Relaxed structures from a DFT study of Ti on Si's site next to a vacancy of N in Si3N4 (P63/m)

They can include metastable forms and reference structures, such as a clean host or a free molecule. Learned potentials proposed many of the starting structures, and made any amorphous part.

A periodic cell (N95Si71Ti, charge +1), relaxed in HSE06:
167
Lattice="0 -13.1593 0 11.3963 -6.5797 0 -3.7988 6.5797 11.6104" pbc="T T T"
N 8.618 -15.335 0.731
Si 5.389 -14.678 0.728
Si 10.021 -14.32 0.734
N 5.227 -12.948 0.733
N 1.373 -11.191 0.728
N 8.974 -11.187 0.731
Si -0.218 -10.507 0.733
Si 7.393 -10.488 0.73
N -0.003 -8.79 0.737
N 4.813 -8.747 0.713
Si 1.59 -8.11 0.726
Si 9.188 -8.099 0.723
Si 6.199 -7.719 0.683
N 1.41 -6.385 0.725
N 8.995 -6.383 0.719
N 5.163 -4.579 0.708
Si 3.574 -3.892 0.717
N 1.013 -2.168 0.725
N 3.793 -2.181 0.727
Si 2.415 -1.144 0.724
N 7.586 -8.762 0.819
N 6.2 -6.724 2.089
N 10.37 -17.617 2.19
Si 7.814 -15.821 2.182
N 6.223 -15.134 2.18
N 2.391 -13.359 2.176
N 9.994 -13.368 2.183
Si 5.186 -12.005 2.183
Si 2.214 -11.637 2.175
Si 9.824 -11.65 2.169
N 3.81 -10.968 2.172
N 6.598 -10.968 2.192
Si 4.016 -9.255 2.169
N 2.436 -8.551 2.179
N 10.02 -8.578 2.171
Si 1.39 -5.44 2.177
Si 8.945 -5.449 2.17
Si 5.996 -5.003 2.158
N 0.012 -4.397 2.177
N 2.779 -4.403 2.174
N 7.599 -4.377 2.186
Si 0.23 -2.69 2.173
N 8.621 -15.327 3.632
Si 5.39 -14.682 3.63
Si 10.026 -14.317 3.633
N 5.224 -12.954 3.629
N 1.382 -11.184 3.625
N 8.998 -11.19 3.631
Si -0.213 -10.505 3.627
Si 7.428 -10.501 3.63
N 0 -8.789 3.628
N 4.856 -8.795 3.628
Si 9.197 -8.2 3.626
Si 1.593 -8.112 3.629
Ti 6.412 -7.728 3.628
N 8.858 -6.471 3.627
N 1.414 -6.387 3.63
N 5.167 -4.598 3.629
Si 3.578 -3.9 3.628
N 1.018 -2.173 3.625
N 3.797 -2.188 3.629
Si 2.421 -1.147 3.624
Si 5.186 -12.005 5.075
Si 2.214 -11.636 5.075
N 3.811 -10.968 5.083
N 6.598 -10.969 5.069
Si 4.016 -9.255 5.088
N 2.437 -8.55 5.078
N -1.402 -6.789 5.084
Si 1.39 -5.44 5.082
Si 8.945 -5.449 5.084
Si -1.572 -5.071 5.094
Si 5.996 -5.004 5.098
N 0.011 -4.397 5.08
N 2.779 -4.403 5.083
N 7.599 -4.377 5.074
Si 0.229 -2.69 5.077
Si 7.815 -2.662 5.082
N -1.376 -1.998 5.081
N 6.223 -1.975 5.081
N 2.391 -0.199 5.072
N -1.026 2.122 5.063
N 6.2 -6.724 5.167
N 7.585 -8.763 6.438
N 8.617 -15.333 6.534
N 5.227 -12.949 6.524
N 1.373 -11.19 6.522
N 8.974 -11.188 6.532
Si -0.219 -10.506 6.52
Si 7.393 -10.49 6.531
N -0.002 -8.789 6.517
N 4.814 -8.749 6.543
Si 1.59 -8.11 6.532
Si 9.187 -8.099 6.53
Si -1.375 -7.739 6.535
N 1.41 -6.384 6.535
N 8.994 -6.384 6.534
N 5.163 -4.58 6.549
Si 3.574 -3.892 6.539
N 1.012 -2.168 6.526
N 3.793 -2.181 6.533
Si 5.389 -1.518 6.531
Si 2.414 -1.144 6.522
Si 6.2 -7.72 6.573
Si 5.179 -12.002 7.978
N 3.798 -10.967 7.981
N 6.58 -10.974 7.977
Si 4.004 -9.253 7.994
N 2.421 -8.553 7.987
N -1.406 -6.787 7.982
N 6.184 -6.78 8.013
Si 1.378 -5.431 7.986
Si -1.59 -5.065 7.987
Si 6.001 -5.053 7.993
N -0.002 -4.39 7.978
N 2.772 -4.399 7.988
N 7.594 -4.388 7.981
Si 0.205 -2.677 7.976
Si 7.806 -2.672 7.984
N -1.387 -1.979 7.976
N 6.22 -1.97 7.983
N 2.388 -0.2 7.969
Si -2.425 1.152 7.986
Si 2.205 1.524 7.975
N -1.023 2.167 7.975
Si 7.385 -10.489 9.436
N -0.005 -8.772 9.431
N 4.813 -8.756 9.443
N 7.591 -8.774 9.417
Si 1.587 -8.1 9.437
Si -1.383 -7.733 9.435
N 1.412 -6.374 9.44
N -2.429 -4.612 9.434
N 5.165 -4.609 9.444
Si 3.583 -3.904 9.438
N 1.009 -2.171 9.423
Si -2.214 -1.521 9.432
Si 5.386 -1.517 9.431
Si 2.41 -1.151 9.412
N -2.393 0.201 9.434
N 5.209 0.207 9.427
N 1.368 1.974 9.423
Si -0.217 2.674 9.426
N -2.787 4.409 9.435
Si 6.211 -7.735 9.454
N 3.793 -2.189 9.453
Si 5.173 -12.006 10.878
N 3.795 -10.968 10.89
N 6.577 -10.992 10.886
Si 4.005 -9.253 10.892
N 2.423 -8.549 10.889
N -1.411 -6.781 10.884
N 6.192 -6.787 10.9
Si 1.381 -5.424 10.889
Si -1.592 -5.059 10.885
Si 6.007 -5.063 10.888
N 0 -4.387 10.885
N 2.779 -4.392 10.896
N 7.595 -4.389 10.888
Si 0.204 -2.674 10.874
Si 7.805 -2.676 10.884
N -1.381 -1.977 10.881
N 6.213 -1.977 10.887
N 2.384 -0.199 10.854
Si -2.421 1.149 10.886
Si 2.201 1.528 10.873
N -1.027 2.177 10.879

A periodic cell (N95Si71Ti, net moment 1 μB), relaxed in HSE06:
167
Lattice="0 -13.1593 0 11.3963 -6.5797 0 -3.7988 6.5797 11.6104" pbc="T T T"
N 8.619 -15.327 0.724
Si 5.382 -14.688 0.721
Si 10.023 -14.306 0.728
N 5.187 -12.971 0.712
N 1.37 -11.192 0.73
N 8.97 -11.197 0.714
Si -0.211 -10.486 0.736
Si 7.382 -10.51 0.689
N 0.007 -8.772 0.73
N 4.813 -8.744 0.72
Si 1.6 -8.099 0.729
Si 9.19 -8.094 0.733
Si 6.214 -7.732 0.73
N 1.41 -6.377 0.725
N 9 -6.374 0.729
N 5.17 -4.612 0.722
Si 3.582 -3.913 0.724
N 1.009 -2.166 0.729
N 3.792 -2.201 0.726
Si 2.417 -1.155 0.728
N 7.596 -8.781 0.814
N 6.509 -10.961 2.068
N 10.374 -17.566 2.184
Si 7.812 -15.82 2.178
N 6.222 -15.129 2.175
N 2.388 -13.366 2.179
N 9.992 -13.358 2.175
Si 5.165 -12.014 2.161
Si 2.198 -11.644 2.183
Si 9.791 -11.627 2.194
N 3.784 -10.973 2.182
Si 4.025 -9.269 2.171
N 2.448 -8.54 2.183
N 10.014 -8.537 2.183
N 6.196 -6.769 2.171
Si 1.37 -5.424 2.174
Si 8.972 -5.424 2.179
Si 6.009 -5.039 2.174
N 0 -4.382 2.161
N 2.779 -4.411 2.175
N 7.6 -4.377 2.177
Si 0.205 -2.673 2.181
N 8.619 -15.324 3.629
Si 5.389 -14.672 3.628
Si 10.021 -14.299 3.629
N 5.209 -12.95 3.629
N 1.361 -11.194 3.631
N 8.998 -11.152 3.628
Si -0.217 -10.482 3.633
Ti 7.263 -10.155 3.628
N 0.004 -8.769 3.628
N 4.895 -8.802 3.627
Si 1.595 -8.096 3.627
Si 9.135 -8.119 3.629
Si 6.274 -7.692 3.626
N 1.401 -6.374 3.625
N 8.985 -6.379 3.63
N 5.171 -4.604 3.625
Si 3.583 -3.905 3.624
N 1.015 -2.172 3.629
N 3.798 -2.192 3.628
Si 2.417 -1.154 3.629
Si 5.165 -12.014 5.096
Si 2.197 -11.644 5.08
N 3.783 -10.973 5.078
Si 4.025 -9.269 5.083
N 2.448 -8.541 5.07
N -1.405 -6.778 5.082
N 6.196 -6.769 5.081
Si 1.37 -5.425 5.077
Si 8.973 -5.424 5.082
Si -1.606 -5.047 5.062
Si 6.01 -5.04 5.076
N 0 -4.382 5.094
N 2.779 -4.411 5.072
N 7.6 -4.377 5.078
Si 0.205 -2.673 5.076
Si 7.812 -2.661 5.081
N -1.382 -1.957 5.075
N 6.222 -1.97 5.082
N 2.388 -0.207 5.081
N -1.023 2.173 5.082
N 6.509 -10.962 5.188
N 7.597 -8.781 6.44
N 8.619 -15.327 6.534
N 5.186 -12.971 6.546
N 1.368 -11.194 6.534
N 8.971 -11.195 6.542
Si -0.213 -10.485 6.533
N 0.006 -8.772 6.525
N 4.813 -8.745 6.534
Si 1.599 -8.1 6.524
Si 9.191 -8.094 6.525
Si -1.374 -7.726 6.529
Si 6.214 -7.733 6.523
N 1.409 -6.378 6.526
N 9.001 -6.374 6.532
N 5.172 -4.612 6.527
Si 3.583 -3.914 6.52
N 1.009 -2.165 6.528
N 3.792 -2.201 6.533
Si 5.383 -1.528 6.536
Si 2.417 -1.154 6.531
Si 7.383 -10.51 6.566
Si 5.178 -12.01 7.989
N 3.8 -10.966 7.982
N 6.581 -10.99 8.02
Si 4.01 -9.252 7.984
N 2.426 -8.553 7.979
N -1.402 -6.786 7.987
N 6.202 -6.791 7.975
Si 1.377 -5.431 7.977
Si -1.588 -5.064 7.986
Si 6.013 -5.063 7.976
N 0.002 -4.387 7.987
N 2.78 -4.411 7.967
N 7.601 -4.386 7.977
Si 0.208 -2.674 7.978
Si 7.81 -2.671 7.984
N -1.381 -1.973 7.978
N 6.222 -1.975 7.987
N 2.393 -0.207 7.984
Si -2.419 1.153 7.984
Si 2.21 1.517 7.982
N -1.019 2.173 7.983
N -0.001 -8.777 9.434
N 7.599 -8.777 9.417
N 4.816 -8.75 9.434
Si 1.589 -8.103 9.43
Si -1.378 -7.734 9.436
Si 6.221 -7.736 9.431
N 1.406 -6.38 9.426
N -2.42 -4.612 9.443
N 5.176 -4.618 9.423
Si 3.593 -3.916 9.411
N 1.014 -2.169 9.429
N 3.798 -2.198 9.448
Si -2.208 -1.52 9.433
Si 5.388 -1.521 9.437
Si 2.419 -1.156 9.433
N -2.39 0.202 9.432
N 5.205 0.201 9.442
N 1.373 1.962 9.434
Si -0.211 2.669 9.435
N -2.784 4.409 9.438
Si 7.393 -10.493 9.455
N 2.782 -4.411 10.846
Si 5.178 -12.006 10.889
N 3.8 -10.965 10.886
N 6.579 -10.985 10.9
Si 4.011 -9.25 10.886
N 2.424 -8.555 10.882
N -1.407 -6.786 10.888
N 6.199 -6.788 10.879
Si 1.38 -5.432 10.878
Si -1.586 -5.063 10.892
Si 6.01 -5.065 10.881
N 0.004 -4.387 10.89
N 7.599 -4.387 10.878
Si 0.211 -2.673 10.88
Si 7.806 -2.674 10.888
N -1.373 -1.971 10.883
N 6.216 -1.974 10.892
N 2.401 -0.21 10.888
Si -2.422 1.15 10.884
Si 2.212 1.518 10.884
N -1.02 2.168 10.883

A periodic cell (N95Si71Ti, charge -1), relaxed in HSE06:
167
Lattice="0 -13.1593 0 11.3963 -6.5797 0 -3.7988 6.5797 11.6104" pbc="T T T"
N 8.613 -15.33 0.724
Si 5.39 -14.676 0.727
Si 10.012 -14.305 0.727
N 5.198 -12.959 0.719
N 1.362 -11.197 0.728
N 8.973 -11.194 0.716
Si -0.222 -10.491 0.736
Si 7.384 -10.5 0.704
N -0.012 -8.776 0.716
N 4.797 -8.736 0.727
Si 1.577 -8.103 0.719
Si 9.21 -8.094 0.743
N 1.411 -6.38 0.72
N 9 -6.374 0.725
N 5.174 -4.6 0.72
Si 3.587 -3.906 0.725
N 1.038 -2.184 0.715
N 3.802 -2.194 0.727
Si 2.425 -1.154 0.725
N 7.608 -8.771 0.82
Si 6.21 -7.732 0.751
N 6.504 -10.919 2.077
N 10.365 -17.572 2.183
Si 7.81 -15.833 2.178
N 6.228 -15.123 2.177
N 2.383 -13.369 2.178
N 9.99 -13.358 2.172
Si 5.182 -11.985 2.168
Si 2.194 -11.647 2.183
Si 9.795 -11.618 2.204
N 3.774 -10.973 2.177
Si 3.983 -9.261 2.175
N 2.397 -8.56 2.168
N 10.075 -8.517 2.161
N 6.16 -6.765 2.177
Si 8.969 -5.451 2.195
Si 1.379 -5.428 2.174
Si 6.004 -5.049 2.177
N 0.016 -4.388 2.151
N 2.788 -4.412 2.175
N 7.599 -4.388 2.177
Si 0.228 -2.678 2.174
N 8.614 -15.33 3.628
Si 5.396 -14.658 3.629
Si 10.01 -14.298 3.627
N 5.215 -12.937 3.629
N 1.352 -11.201 3.632
N 9.018 -11.148 3.628
Si -0.227 -10.488 3.632
Ti 7.279 -10.016 3.628
N -0.014 -8.774 3.628
N 4.739 -8.739 3.629
Si 9.122 -8.219 3.628
Si 1.578 -8.104 3.628
Si 6.219 -7.747 3.627
N 1.412 -6.379 3.627
N 8.99 -6.415 3.629
N 5.175 -4.589 3.626
Si 3.589 -3.899 3.625
N 1.045 -2.197 3.629
N 3.808 -2.184 3.629
Si 2.422 -1.156 3.631
Si 5.181 -11.986 5.09
Si 2.193 -11.647 5.081
N 3.773 -10.974 5.085
Si 3.982 -9.261 5.082
N 2.396 -8.561 5.087
N -1.406 -6.777 5.082
N 6.16 -6.766 5.078
Si 8.969 -5.451 5.064
Si 1.379 -5.428 5.08
Si -1.601 -5.038 5.051
Si 6.005 -5.05 5.074
N 0.016 -4.388 5.106
N 2.789 -4.412 5.075
N 7.599 -4.388 5.076
Si 0.228 -2.678 5.084
Si 7.81 -2.674 5.078
N 6.228 -1.963 5.081
N -1.321 -1.938 5.095
N 2.383 -0.21 5.084
N -1.031 2.167 5.082
N 6.504 -10.92 5.178
N 7.607 -8.772 6.434
N 8.613 -15.33 6.532
N 5.197 -12.959 6.539
N 1.36 -11.199 6.536
N 8.973 -11.192 6.539
Si -0.223 -10.491 6.531
N -0.013 -8.776 6.538
N 4.797 -8.737 6.53
Si 1.576 -8.103 6.536
Si 9.21 -8.095 6.513
Si -1.385 -7.725 6.527
Si 6.21 -7.732 6.504
N 1.411 -6.38 6.534
N 9.001 -6.375 6.533
N 5.176 -4.599 6.531
Si 3.589 -3.907 6.523
N 1.038 -2.183 6.543
N 3.803 -2.194 6.534
Si 5.392 -1.516 6.532
Si 2.426 -1.154 6.537
Si 7.383 -10.5 6.551
Si 5.182 -12.002 7.984
N 3.799 -10.963 7.983
N 6.584 -10.982 8.015
Si 4.006 -9.248 7.98
N 2.416 -8.556 7.986
N -1.406 -6.784 7.985
N 6.198 -6.792 7.969
Si 1.38 -5.427 7.981
Si -1.589 -5.059 7.982
Si 6.012 -5.065 7.974
N 0.003 -4.387 7.995
N 2.783 -4.409 7.971
N 7.599 -4.386 7.979
Si 0.215 -2.674 7.983
Si 7.809 -2.672 7.982
N -1.373 -1.969 7.979
N 6.226 -1.967 7.986
N 2.397 -0.205 7.99
Si -2.422 1.151 7.979
Si 2.209 1.519 7.983
N -1.022 2.172 7.987
N -0.002 -8.775 9.438
N 7.598 -8.774 9.413
N 4.813 -8.748 9.432
Si 1.588 -8.099 9.437
Si -1.379 -7.732 9.434
Si 6.218 -7.734 9.425
N 1.408 -6.376 9.432
N -2.421 -4.611 9.442
N 5.178 -4.617 9.423
Si 3.596 -3.912 9.416
N 1.015 -2.167 9.437
N 3.803 -2.195 9.449
Si -2.208 -1.52 9.427
Si 5.392 -1.515 9.438
Si 2.421 -1.154 9.442
N -2.391 0.203 9.431
N 5.205 0.206 9.437
N 1.372 1.962 9.436
Si -0.212 2.669 9.435
N -2.781 4.408 9.433
Si 7.391 -10.491 9.45
Si 5.175 -12.007 10.89
N 3.798 -10.965 10.882
N 6.575 -10.985 10.894
Si 4.009 -9.251 10.884
N 2.426 -8.548 10.885
N -1.404 -6.783 10.885
N 6.193 -6.787 10.877
Si 1.385 -5.423 10.885
Si -1.587 -5.059 10.892
Si 6.008 -5.062 10.884
N 0.003 -4.383 10.891
N 2.787 -4.402 10.851
N 7.599 -4.388 10.873
Si 0.208 -2.668 10.887
Si 7.812 -2.675 10.886
N -1.382 -1.976 10.879
N 6.226 -1.968 10.887
N 2.399 -0.211 10.896
Si -2.421 1.151 10.883
Si 2.21 1.515 10.888
N -1.017 2.169 10.885

A periodic cell (N95Si71Ti, charge +1), relaxed in DD-r2SCAN (24.8% exact exchange):
167
Lattice="0 -13.1054 0 11.3496 -6.5527 0 -3.7832 6.5527 11.5686" pbc="T T T"
N 8.581 -15.272 0.729
Si 5.367 -14.613 0.726
Si 9.979 -14.262 0.731
N 5.205 -12.891 0.731
N 1.371 -11.145 0.726
N 8.94 -11.141 0.729
Si -0.214 -10.463 0.731
Si 7.366 -10.444 0.727
N -0.002 -8.752 0.735
N 4.792 -8.712 0.711
Si 1.583 -8.073 0.724
Si 9.15 -8.061 0.72
Si 6.173 -7.688 0.68
N 1.405 -6.355 0.722
N 8.959 -6.353 0.717
N 5.145 -4.56 0.705
Si 3.563 -3.875 0.715
N 1.008 -2.159 0.722
N 3.778 -2.17 0.724
Si 2.405 -1.14 0.722
N 7.556 -8.725 0.812
N 6.175 -6.697 2.08
N 10.33 -17.542 2.182
Si 7.78 -15.754 2.175
N 6.197 -15.069 2.172
N 2.382 -13.305 2.168
N 9.955 -13.315 2.175
Si 5.166 -11.953 2.175
Si 2.207 -11.591 2.168
Si 9.786 -11.604 2.161
N 3.795 -10.921 2.164
N 6.574 -10.92 2.184
Si 3.998 -9.216 2.161
N 2.425 -8.513 2.171
N 9.979 -8.539 2.164
Si 1.388 -5.415 2.169
Si 8.91 -5.422 2.162
Si 5.973 -4.985 2.151
N 0.013 -4.377 2.169
N 2.771 -4.382 2.167
N 7.568 -4.357 2.178
Si 0.228 -2.677 2.165
N 8.584 -15.264 3.619
Si 5.368 -14.617 3.617
Si 9.985 -14.259 3.62
N 5.203 -12.896 3.616
N 1.379 -11.138 3.613
N 8.964 -11.145 3.619
Si -0.209 -10.461 3.614
Si 7.402 -10.464 3.618
N 0.001 -8.752 3.615
N 4.833 -8.76 3.615
Si 9.165 -8.158 3.614
Si 1.586 -8.075 3.616
Ti 6.386 -7.699 3.615
N 1.409 -6.357 3.617
N 8.822 -6.44 3.614
N 5.15 -4.579 3.616
Si 3.568 -3.883 3.616
N 1.013 -2.164 3.613
N 3.782 -2.177 3.616
Si 2.41 -1.143 3.611
N -1.02 2.116 5.045
Si 5.166 -11.952 5.057
Si 2.207 -11.59 5.058
N 3.795 -10.922 5.065
N 6.574 -10.921 5.051
Si 3.998 -9.216 5.07
N 2.425 -8.513 5.061
N -1.395 -6.762 5.066
Si 1.387 -5.415 5.064
Si 8.91 -5.422 5.066
Si -1.563 -5.052 5.076
Si 5.973 -4.985 5.081
N 0.012 -4.378 5.062
N 2.77 -4.382 5.065
N 7.569 -4.357 5.056
Si 0.227 -2.677 5.06
Si 7.781 -2.649 5.063
N -1.372 -1.987 5.064
N 6.197 -1.964 5.063
N 2.382 -0.2 5.054
N 6.176 -6.697 5.151
N 7.555 -8.726 6.419
N 8.581 -15.27 6.511
N 5.206 -12.892 6.501
N 1.37 -11.144 6.498
N 8.941 -11.142 6.509
Si -0.214 -10.462 6.497
Si 7.367 -10.445 6.509
N -0.001 -8.751 6.494
N 4.793 -8.714 6.52
Si 1.584 -8.072 6.509
Si 9.149 -8.062 6.508
Si -1.37 -7.709 6.512
N 1.405 -6.354 6.512
N 8.958 -6.354 6.511
N 5.145 -4.561 6.526
Si 3.564 -3.876 6.516
N 1.007 -2.159 6.503
N 3.778 -2.17 6.51
Si 5.367 -1.508 6.508
Si 2.404 -1.14 6.499
Si 6.173 -7.689 6.55
Si 5.16 -11.95 7.949
N 6.556 -10.927 7.949
Si 0.203 -2.664 7.947
N -1.382 -1.968 7.948
N 2.379 -0.2 7.941
Si 2.198 1.516 7.947
N -1.016 2.16 7.946
N 3.784 -10.92 7.953
Si 3.986 -9.213 7.965
N 2.41 -8.516 7.958
N -1.399 -6.76 7.954
N 6.159 -6.753 7.985
Si 1.375 -5.405 7.957
Si -1.582 -5.045 7.959
Si 5.978 -5.033 7.965
N -0.001 -4.371 7.95
N 2.764 -4.378 7.96
N 7.563 -4.368 7.953
Si 7.772 -2.659 7.955
N 6.194 -1.959 7.954
Si -2.413 1.15 7.958
Si 7.358 -10.445 9.403
N -0.004 -8.735 9.397
N 4.793 -8.72 9.41
N 7.561 -8.736 9.385
Si 1.58 -8.063 9.404
Si -1.378 -7.702 9.401
Si 6.185 -7.704 9.42
N 1.407 -6.344 9.406
N -2.416 -4.592 9.4
N 5.147 -4.59 9.41
Si 3.572 -3.887 9.404
N 1.004 -2.162 9.389
N 3.778 -2.178 9.417
Si -2.205 -1.511 9.399
Si 5.364 -1.507 9.397
Si 2.4 -1.147 9.378
N -2.383 0.204 9.4
N 5.188 0.209 9.394
N 1.365 1.967 9.39
Si -0.213 2.664 9.393
N -2.776 4.39 9.401
Si 5.154 -11.954 10.839
N 6.552 -10.944 10.848
N 2.412 -8.511 10.85
N -1.404 -6.754 10.845
Si 1.377 -5.398 10.85
Si -1.584 -5.039 10.846
Si 5.984 -5.044 10.849
N 0 -4.368 10.845
N 7.565 -4.37 10.849
Si 0.202 -2.661 10.835
Si 7.772 -2.663 10.844
N -1.376 -1.966 10.842
N 6.186 -1.966 10.848
N 2.375 -0.199 10.815
Si -2.409 1.147 10.847
Si 2.194 1.521 10.834
N -1.02 2.171 10.841
N 3.78 -10.921 10.851
Si 3.987 -9.213 10.853
N 6.168 -6.76 10.861
N 2.77 -4.371 10.856

A periodic cell (N95Si71Ti, net moment 1 μB), relaxed in DD-r2SCAN (24.8% exact exchange):
167
Lattice="0 -13.1054 0 11.3496 -6.5527 0 -3.7832 6.5527 11.5686" pbc="T T T"
N 8.582 -15.264 0.722
Si 5.357 -14.624 0.719
Si 9.981 -14.249 0.726
N 5.162 -12.916 0.708
N 8.935 -11.15 0.711
N 1.366 -11.146 0.728
Si 7.354 -10.468 0.686
Si -0.208 -10.442 0.734
N 0.008 -8.735 0.728
N 4.791 -8.708 0.717
Si 1.593 -8.062 0.728
Si 9.149 -8.058 0.73
Si 6.186 -7.702 0.726
N 1.403 -6.348 0.723
N 8.961 -6.344 0.728
N 5.15 -4.593 0.72
Si 3.569 -3.896 0.722
N 1 -2.157 0.728
N 3.775 -2.192 0.724
Si 2.404 -1.151 0.727
N 7.563 -8.744 0.807
N 6.482 -10.918 2.055
N 10.333 -17.49 2.177
Si 7.776 -15.752 2.17
N 6.193 -15.065 2.168
N 2.376 -13.313 2.172
N 9.952 -13.305 2.167
Si 5.145 -11.963 2.153
Si 2.189 -11.598 2.176
Si 9.75 -11.582 2.188
N 3.767 -10.927 2.175
Si 4.007 -9.23 2.164
N 2.438 -8.502 2.177
N 9.966 -8.501 2.177
N 6.17 -6.741 2.163
Si 1.365 -5.399 2.167
Si 8.937 -5.396 2.171
Si 5.985 -5.019 2.166
N -0.002 -4.363 2.153
N 2.769 -4.391 2.168
N 7.568 -4.357 2.169
Si 0.199 -2.661 2.174
N 8.581 -15.261 3.617
Si 5.364 -14.608 3.616
Si 9.978 -14.241 3.616
N 5.185 -12.894 3.616
N 1.356 -11.148 3.619
N 8.964 -11.111 3.616
Si -0.213 -10.437 3.621
Ti 7.23 -10.111 3.616
N 4.88 -8.77 3.615
N 0.004 -8.732 3.616
Si 1.588 -8.058 3.614
Si 9.099 -8.074 3.617
Si 6.244 -7.655 3.614
N 1.395 -6.344 3.613
N 8.949 -6.345 3.618
N 5.152 -4.585 3.613
Si 3.57 -3.889 3.611
N 1.006 -2.163 3.616
N 3.781 -2.182 3.616
Si 2.404 -1.151 3.617
Si -1.6 -5.029 5.044
Si 5.144 -11.963 5.079
Si 2.188 -11.598 5.062
N 3.767 -10.927 5.06
Si 4.007 -9.23 5.066
N 2.438 -8.503 5.051
N -1.398 -6.752 5.065
N 6.171 -6.742 5.065
Si 1.365 -5.399 5.059
Si 8.937 -5.396 5.066
Si 5.986 -5.019 5.059
N -0.001 -4.363 5.077
N 2.769 -4.391 5.054
N 7.568 -4.357 5.061
Si 0.199 -2.661 5.058
Si 7.777 -2.647 5.063
N 6.193 -1.959 5.065
N -1.383 -1.948 5.057
N 2.377 -0.207 5.063
N -1.017 2.168 5.065
N 6.482 -10.919 5.177
N 7.564 -8.744 6.423
N 8.581 -15.265 6.511
N 5.162 -12.915 6.524
N 1.364 -11.148 6.511
N 8.936 -11.149 6.52
Si 7.354 -10.468 6.545
Si -0.209 -10.441 6.51
N 0.006 -8.735 6.502
N 4.791 -8.709 6.512
Si 1.592 -8.062 6.501
Si 9.15 -8.058 6.503
Si -1.37 -7.696 6.507
Si 6.186 -7.702 6.502
N 1.403 -6.349 6.502
N 8.962 -6.344 6.509
N 5.152 -4.593 6.505
Si 3.57 -3.897 6.497
N 1 -2.156 6.504
N 3.775 -2.192 6.509
Si 5.358 -1.518 6.513
Si 2.404 -1.151 6.507
N 6.176 -6.764 7.947
Si 1.372 -5.406 7.948
Si 5.989 -5.044 7.948
N 2.769 -4.391 7.939
N 7.569 -4.367 7.949
Si 0.203 -2.661 7.95
N -1.379 -1.962 7.95
Si 5.158 -11.958 7.962
N 3.784 -10.921 7.954
N 6.555 -10.943 7.994
Si 3.99 -9.213 7.957
N 2.413 -8.515 7.951
N -1.396 -6.76 7.959
Si -1.581 -5.044 7.958
N 0.001 -4.368 7.959
Si 7.775 -2.658 7.956
N 6.193 -1.966 7.959
N 2.382 -0.207 7.955
Si -2.408 1.152 7.956
Si 2.201 1.51 7.953
N -1.014 2.167 7.955
Si 7.365 -10.45 9.422
N -0.002 -8.741 9.401
N 4.794 -8.714 9.401
N 7.567 -8.74 9.386
Si 1.58 -8.066 9.396
Si -1.375 -7.703 9.403
Si 6.193 -7.705 9.398
N 1.398 -6.351 9.392
N -2.408 -4.593 9.41
N 5.157 -4.599 9.39
Si 3.58 -3.899 9.377
N 1.007 -2.16 9.395
N 3.782 -2.188 9.413
Si -2.201 -1.511 9.4
Si 5.364 -1.511 9.404
Si 2.407 -1.152 9.399
N -2.381 0.205 9.399
N 5.182 0.204 9.409
N 1.369 1.955 9.4
Si -0.208 2.658 9.401
N -2.776 4.391 9.404
N 3.784 -10.919 10.848
Si 3.991 -9.21 10.848
N 2.411 -8.519 10.843
N -1.402 -6.76 10.85
N 6.174 -6.761 10.841
Si 1.375 -5.407 10.839
Si 5.986 -5.045 10.842
N 2.772 -4.391 10.806
N 7.567 -4.368 10.839
Si 0.207 -2.661 10.841
Si 7.77 -2.661 10.85
N -1.37 -1.961 10.845
N 2.39 -0.21 10.848
Si -2.411 1.148 10.846
Si 2.203 1.51 10.845
N -1.014 2.161 10.844
Si 5.158 -11.953 10.85
N 6.553 -10.938 10.862
Si -1.579 -5.043 10.854
N 0.003 -4.368 10.851
N 6.187 -1.964 10.853
